Computed values

rock-salt BaS, +0.8% biaxial strain parallel to (111) | hybrid DFT (HSE06) | calculated band gap Eg: 3.10 eV; vs experiment: unstrained BaS (Fm-3m): band gap 4.0 eV
InB3N2P2 (Pmm2, no. 25), +3% (010) biaxial strain, out-of-plane dimension fixed | evGW@r2SCAN | calculated band gap Eg: 0.58 eV
InSb2Se4 (C2/m, no. 12), C2/m atomic arrangement with 40% mixed pairs | r2SCAN+D3(BJ) | calculated band gap Eg: 0.00 eV
ScPdSn (P-62m, no. 189) | hybrid DFT (HSE06) | calculated band gap Eg: 0.00 eV
Ni2Cu (P-3m1, no. 164), +0.75% biaxial strain parallel to (0001) | revTPSS | calculated band gap Eg: 0.00 eV
TaPtTe5 (Cmcm, no. 63), +3% biaxial strain parallel to (010) | rev-vdW-DF2 | calculated band gap Eg: 0.00 eV
Zr2TiS2Se4 (P-3m1, no. 164) | hybrid DFT (HSE06) | calculated band gap Eg: 0.49 eV
CaRhPtSi2 (I-4m2) | DFT (LDA) | calculated band gap Eg: 0.00 eV
tetragonal CaTiO3 (I4/mcm, no. 140), uniaxial strain ∥ [110]: -0.75% | hybrid DFT (HSE06) | calculated band gap Eg: 3.86 eV; vs experiment: unstrained CaTiO3 (orthorhombic, Pnma): band gap 3.6 eV
MoTe2 (C2/m, no. 12) | hybrid DFT (HSE06) | calculated band gap Eg: 0.00 eV; vs experiment: MoTe2 (2H): band gap 1.0 eV (approximate value)
KCo2S2 (I4/mmm, no. 139) | DFT (r2SCAN) | calculated band gap Eg: 0.00 eV
HfScIr2 (P4_2/mmc, no. 131), uniaxial strain ∥ [100]: +3.6% | DFT (r2SCAN) | calculated band gap Eg: 0.00 eV
Rb2CdSnTe4 (I-42m, no. 121) | M11 | calculated band gap Eg: 5.52 eV
SbS2 (C2/m, no. 12), +1.5% biaxial strain parallel to (001) | GW (G₀W₀@r2SCAN) | calculated band gap Eg: 1.55 eV
AgCuO2 (P2_1/c, no. 14) | vdW-DF3-opt1 | calculated band gap Eg: 0.00 eV
Ag2TiF6 (P-31m, no. 162) | hybrid DFT (HSE06) | calculated band gap Eg: 4.38 eV
YSc2InN4 (Cm, no. 8) | SOGGA11 | calculated band gap Eg: 1.17 eV
Nb5CuAl4 (P4/mmm, no. 123), +1.6% biaxial strain parallel to (110) | hybrid DFT (HSE06) | calculated band gap Eg: 0.00 eV
CaCoGe (C2/m, no. 12), at 6 GPa | DFT-PBEsol | calculated band gap Eg: 0.00 eV
C10H22MnN4O16P4 (P-1, no. 2), at 2.5 GPa | hybrid DFT (HSE06) | calculated band gap Eg: 4.60 eV
chalcopyrite-type ZnSiP2 | hybrid DFT (HSE06) | calculated band gap Eg: 2.00 eV; vs experiment: band gap 2.2 eV (approximate value)
CuAl2S3I (Cm, no. 8) | AM05 | calculated band gap Eg: 1.64 eV
Ti3Fe4Ga (P4/mmm, no. 123), +4.5% biaxial strain parallel to (001) | DFT (r2SCAN) | calculated band gap Eg: 0.00 eV
NbW2MoS8 (P3m1, no. 156), uniaxial strain ∥ [1-100]: +2.4% | HSE12 | calculated band gap Eg: 0.00 eV
BeTe (F-43m, no. 216) | DFT-PBEsol | calculated band gap Eg: 1.84 eV; vs experiment: band gap 2.8 eV (indirect)
CHCl3 (P6_3, no. 173), at 3 GPa | DD-r2SCANH | calculated band gap Eg: 8.38 eV
Ca2BiI (P3m1, no. 156) | SCAN | calculated band gap Eg: 1.70 eV
CuBGeS4 (I-4, no. 82) | DSH | calculated band gap Eg: 3.12 eV
C7H6N4S (P-1, no. 2), at 1.5 GPa | rVV10 | calculated band gap Eg: 1.78 eV
TaNb2MoS8 (Pmm2, no. 25), at 0.5 GPa | rev-vdW-DF2 | calculated band gap Eg: 0.00 eV
CuAl4Sb4Te (Cm, no. 8) | hybrid DFT (HSE06) | calculated band gap Eg: 0.00 eV
BaLi4Sb2 (R-3m, no. 166) | GW (G₀W₀@r2SCAN) | calculated band gap Eg: 1.28 eV